Calculated properties

clean Si(001)-2×1, with its top layer of Ge, neutral P atom on Si's site, 2.36 nm² cell; r²SCAN+rVV10; avg. P-host bond length (P in atomic layer 2): 2.36 Å; mean length of the P atom's bonds to the host (in the third atomic layer (between the dimer rows)): 2.35 Å; mean length of the P atom's bonds to the host (in the third atomic layer (under a dimer row)): 2.31 Å; mean length of the P atom's bonds to the host (in the fourth atomic layer (between the dimer rows)): 2.36 Å; mean length of the P atom's bonds to the host (in the fourth atomic layer (under a dimer row)): 2.33 Å; mean distance from phosphorus in the sixth atomic layer to its bonded host neighbours: 2.34 Å
gas-phase DEA reaction PHF + e⁻ → PH⁻ + F; ωB97M-V//ωB97X-D3(BJ) (remark: not checked against measurements); thermochemical onset at 0 K: 3.75 eV
clean Ru(0001), reaction MoO2Cl2 → MoOCl2* + O* at a full inhibitor layer of ethanol (bound by EtOH → C2H5O* + ½ H2; 5.7 per nm²), less one molecule per cell,, supercell area 1.57 nm², p_gas = 10 Pa; transition-state theory on optB88-vdW//r²SCAN+rVV10 (remark: not checked against measurements; from a constrained structure, not a true saddle; the adsorbed precursor is ionized, so this holds only at about one per cell; the inhibitors move aside, over an unknown barrier; the rate leaves out the wait in a deeper state, so may be far too fast; the top may be a constrained point on the way into the layer; with estimated vibrations); log10 of the rate constant from the adsorbed state in s⁻¹ at 400 °C: 12.2
aqueous cleavage of the Si-H bond of Si(SiH3)(CH3)(OH)-H (a cluster model of silicon with carbon) by F⁻, extra explicit waters: 3, etchant: 1 M, mechanism: associative; ωB97M-V/C-PCM//B3LYP-D4 (remark: this method missed its lab check; in ωB97M-V/SMD it lies below a neighboring minimum, so is no barrier from that side); first transition-state free energy referenced to the reactants at infinite separation (silicon–fluorine bond formation, 25 °C): 45.3 kJ/mol; ΔG(TS3, H transfer) vs. separated reactants at 25 °C: 62.1 kJ/mol
clean W(110), surface W atom (bonded to 10 W, and to O and C of the adsorbate; level with the adsorbate-free surface's top heavy atom; one of 3 alike) beside intact adsorbed Mo(CO)6, adsorption density 0.88 nm⁻²; r²SCAN on r²SCAN+rVV10 geometries (remark: at best metastable, as a reacted form is lower); initial-state Bader charge of W (no core hole): 0.36 e; QTAIM charge of W in the presence of the core hole, including the hole's charge: -0.21 e; range of initial-state W 4f7/2 core-level shifts among like atoms (max − min): 0.08 eV
cuprostibite (Cu₂Sb), (101) single crystal, transport along [010], fully diffuse surface scattering (p = 0); r²SCAN + a Boltzmann size-effect model (remark: not checked against measurements; its bulk resistivity comes from a calculation that missed its lab check); line resistivity at 295 K (5 nm CD, aspect ratio 1): 29.4 micro-ohm cm; line resistivity at 295 K (10 nm CD, aspect ratio 1): 19.0 micro-ohm cm; line resistivity at 295 K (20 nm CD, aspect ratio 1): 13.6 micro-ohm cm
a-InGaZnO (In:Ga:Zn = 2:3:1) with one O atom replaced by N, relative to half a molecule each of N₂ and O₂, electron chemical potential at the CBM, O site with original nearest neighbours Ga at 1.86, 2.06 Å and In at 2.20, 2.23 Å; r2SCAN (remark: a learned potential made the glass; not checked against measurements, and a related check on crystals missed; a single hole may be bound too weakly; one site in one model); E^f (q = 0): 4.70 eV
Sc in place of one Ir atom 2.2 Å below the Ir(111) surface; rev-vdW-DF2; Sc height above the topmost atoms of the clean surface: -2.10 Å; off-site displacement of Sc: 0.08 Å; minimum Sc–Ir interatomic distance: 2.70 Å; QTAIM charge of Sc: 1.47 e; maximal displacement magnitude among host atoms: 0.07 Å
the reaction SiH2F* → SiHF* + H* on Si-terminated NbSi2(10-12); RPBE//rev-vdW-DF2 (remark: not checked against measurements; the surface itself rearranges); reaction energy E_rxn, non-interacting separate adsorbates: -0.31 eV
TaN in P-6m2, WC-type structure, in shear on (0001) along [1-100], other stresses relaxed; RPBE (remark: the same calculation in r2SCAN missed its lab check); theoretical shear strength at the first true-stress peak: 24.8 GPa
(110)-oriented tetragonal CuAl₂ surface in I4/mcm, outer planes as cut: Cu2/Al/Al2/Al at depths of 0.0/0.8/2.1/3.5 Å, axes: 6.0 × 6.0 × 4.9 Å; RPBE//rev-vdW-DF2 (remark: not checked against measurements); γ_surf (at mid-range chemical potentials): 1.63 J/m2
pristine NiAl (110) facet, C atom (bonded to 3 H and N; one of 2 alike) of intact adsorbed SiH3(NMe2), adsorption density 1.08 nm⁻²; PBEsol ΔSCF on r²SCAN+rVV10 geometries (remark: not checked against measurements); core-level C 1s binding-energy shift (relative to C bonded to 3 H and N in gaseous SiH3(NMe2), after adding the adsorbate-free surface's work function): -0.86 eV
near-interface O dangling-bond defect (O bonded to two Al) with additional H in a-Al₂O₃/monolayer MoS₂, 1.2 angstroms inside the Al₂O₃ (amorphous) from interface 1; HSE06+D3(BJ) (remark: one site in one model; shallow levels aren't counted; a lower structure may be missing); q (stable for all E_F in the 1L-MoS₂ gap): 0.00 e
layered hexagonal GaN alloyed with Zn and Mo (12.5% and 4.17% of the cation sublattice, respectively), flat layers imposed, zero stress, one Ga₄₀Zn₆Mo₂N₄₈ special quasirandom structure (SQS); HSE06 on r²SCAN+rVV10 geometries (remark: not checked against measurements); VBM relative to wurtzite, aligned at the anions: 0.01 eV; lowest unoccupied level relative to that of the wurtzite phase, aligned at the anions: 0.26 eV
gaseous HfCl(NMe2)⁺, doublet, cation of: chloro(dimethylamido)hafnium; ωB97X-D3(BJ); vibrational zero-point energy: 2.284 eV
hydroxylated (-111) surface of monoclinic ZrO₂ with 4.5 bridging OH groups per nm², S atom (bonded to H and C, and to Zr of the surface; donating an H bond to O) of intact adsorbed EtSH, adsorption density 0.75 nm⁻²; PBEsol ΔSCF on r²SCAN+rVV10 geometries (remark: its lab check passed, but had no case like this; at best metastable, as a reacted form is lower); binding energy E_b of the sulfur 2p3/2 level with respect to the vacuum level of the surface without adsorbates (calibrated to one measured line): 168.14 eV
homogeneous gas reaction ZnCl₂ + CH₃ → ZnCl + CH₃Cl (abstraction route); PW6B95-D3(BJ)//ωB97X-D3(BJ) (remark: the same calculation in ωB97M-V missed its lab check on activation energies); ΔH‡(298 K) relative to separated reactants on the doublet surface: 79.2 kJ/mol
alpha-Al2O3 in R-3c, C on Al's site next to C on Al's site, charge -2, atom: C with 1 C at 1.31 Å and 2 O at 1.32 to 1.42 Å, part of the defect; r²SCAN ΔSCF (remark: such values missed their lab check); initial-state contribution to the C 1s core-level shift relative to substitutional C on the Al site in charge state +1: -5.52 eV
gas-phase reaction Ir(hfac)(C2H4)2 + H2 → IrH(C2H4)2 + Hhfac, hfac: hexafluoroacetylacetonato; CCSD(T)//PBE0-D3(BJ) (remark: not checked against measurements; the saddle lies below the separated products; oxidative addition wasn't searched); apparent enthalpy barrier of the single step at 298 K, relative to infinitely separated reactants: 114.5 kJ/mol
gas-phase protolysis Ru(CH3)Cp(CO)2 + HCl → RuCpCl(CO)2 + CH4; PBE0-D3(BJ) on a saddle from the learned potential OrbMol-v2 (remark: not checked against measurements; DFT didn't confirm this saddle); TS electronic energy relative to the isolated reactants (singlet surface, step 2 of 2): 66.3 kJ/mol
SiHF adsorbed on Ni-terminated δ-Ni2Si(100) (axes b < a < c); rev-vdW-DF2 (remark: this method missed its lab check); formation energy referenced to gas-phase HF, SiH₄ and H₂: -2.41 eV
zero-bias junction of FE Hf₀.₅Zr₀.₅O₂(001) (Pca2_1) with Ti-terminated TiN(111) on both sides, 8 cation planes thick, ordered alloy, rock-salt TiN strained to fit the film, abrupt single-domain model, polarization counted from cubic fluorite, polarized from bottom to top, with one O vacancy between cation planes 3 and 4 from the bottom, on a site that is fourfold in the bulk, one per 79 Å², neutral cell, planes counted from the interface that the polarization points away from; r²SCAN+rVV10 (remark: not checked against measurements; the film became distorted at an interface); out-of-plane polar cation–anion displacement δ_z in cation plane 2: 0.25 Å; out-of-plane polar cation–anion displacement δ_z in cation plane 3: 0.26 Å; out-of-plane polar cation–anion displacement δ_z in cation plane 4: 0.26 Å; out-of-plane polar cation–anion displacement δ_z in cation plane 5: 0.26 Å; out-of-plane polar cation–anion displacement δ_z in cation plane 6: 0.26 Å; out-of-plane polar cation–anion displacement δ_z in cation plane 7: 0.18 Å
cluster of 4 Cu atoms on Si(111) with each top Si atom bonded to one CH₃, most stable configuration found, no reaction with the surface; HSE06+D3(BJ)//r²SCAN+rVV10 (remark: the same calculation in r2SCAN+rVV10 missed its lab check); average energy per atom needed to remove all atoms of the cluster from the surface to vacuum as free atoms: 1.58 eV; energy to split into supported clusters of 2 and 2 atoms: 1.33 eV
pair of neutral In and La atoms in vacuum, lowest electronic state obtained, classical binary collision, repulsive part of the potential only, energy in the centre-of-mass frame; scalar-relativistic r²SCAN (remark: not checked against measurements); σ_m at 100 eV: 5.86 Å²; σ_m at 300 eV: 3.67 Å²; σ_m at 1000 eV: 2.08 Å²; σ_m at 3000 eV: 1.12 Å²
wurtzite-type ZnO, (0001) layer under equibiaxial strain of +1%, domain-wall-free polarity inversion through the h-BN-like layered structure; r²SCAN+rVV10 (remark: not checked against measurements); energy barrier to polarisation reversal, ΔE_b: 197.8 meV per formula unit
the aqueous cleavage of the Si-N bond of Si(OH)3-NHBH2 (a cluster model of SiBN) by HF2⁻, 3 further explicit waters, etchant at 1 mol/L, associative path; PBE0-D3(BJ)/SMD//B3LYP-D4 (remark: this method missed its lab check; ωB97M-V's Si-N barriers are far below those from measured etch rates); Δ‡G at 25 °C (greatest increase from the reactants or any preceding local minimum): 74.7 kJ/mol; log10 of the reaction rate per bond in 1/s from the Eyring equation at 25 °C with 1 M etchant: -0.3
monoclinic HfO2 in P21/c, Rh on Hf's site, charge -3, atom: Rh with 4 O at 1.99 to 2.10 Å and 1 Hf at 2.70 Å, part of the defect; PBEsol ΔSCF on r²SCAN geometries (remark: such values missed their lab check, which had only other elements); Rh 3d core-level binding energy shift relative to substitutional Rh on the Hf site in charge state -1: -2.88 eV
(001)-oriented tetragonal SrTiO₃ with a clean SrO-terminated surface, etch step CH3F(g) → CH3 (on 1 O) + F (on 2 Sr) (CH3F breaking its C-F bond), surface area of 1.21 nm² per cell; rev-vdW-DF2//r²SCAN+rVV10 (remark: not checked against measurements); reaction barrier with respect to the adsorbed reactant: 1.71 eV; E_TS relative to the separated reactants: 1.34 eV; activation energy of the reverse reaction: 2.95 eV
NH₂ overlayer on CoAl(110) with both Al and Co exposed, in-plane cell area 0.91 nm²; RPBE//rev-vdW-DF2 (remark: not checked against measurements); average formation energy per adsorbate at a coverage of 1.1 nm⁻², relative to gas-phase NH₃ and H₂: -0.11 eV; average formation energy per adsorbate at a coverage of 4.4 nm⁻², relative to gas-phase NH₃ and H₂: -0.03 eV; average formation energy per adsorbate at a coverage of 8.8 nm⁻², relative to gas-phase NH₃ and H₂: 0.05 eV; average formation energy per adsorbate at a coverage of 9.9 nm⁻², relative to gas-phase NH₃ and H₂: 0.17 eV; average formation energy per adsorbate at a coverage of 11.0 nm⁻², relative to gas-phase NH₃ and H₂: 0.27 eV; average formation energy per adsorbate at a coverage of 13.2 nm⁻², relative to gas-phase NH₃ and H₂: 0.57 eV
clean Co(0001), dicarbonyl(methylcyclopentadienyl)(nitrosyl)molybdenum adsorbed, A = 0.84 nm² per cell; optB88-vdW//r²SCAN+rVV10 (remark: not checked against measurements); adsorption energy for molecular (undissociated) adsorption, negative if favorable: -2.96 eV
β-Si3N4(0001) with 6.0 OH and 6.0 NH per nm², reaction Mo(CO)6 → Mo(CO)5* + CO, 1.50 nm² cell; rev-vdW-DF2//r²SCAN+rVV10 (remark: r2SCAN+rVV10 missed its lab check on barriers; the slab has a lower form); energy barrier with respect to the adsorbed state: 1.50 eV; apparent activation energy relative to the separated reactants: 1.01 eV
MoF₂ adsorbed on the Mo/N-terminated (001) surface of β-Mo₂N; rev-vdW-DF2 (remark: this method missed its lab check); formation energy referenced to solid Mo and gas-phase HF and H₂: -1.83 eV